First-principles data

compound	symmetry	functional	bulk elastic modulus [GPa]
Hf2Ta4C5	C2/m	r²SCAN	259
Cd3(BO3)N	R3m	r²SCAN	116
Sc6UN8	Fm-3m	r²SCAN	177
Pd5AlI2	I4/mmm	r²SCAN	26